Calculated properties

## CdAs2 (I4_122), under uniaxial strain of -2.25% in the [110] direction
r2SCAN meta-GGA results
remark: without LO-TO splitting
ω_max(Γ): 257 cm^-1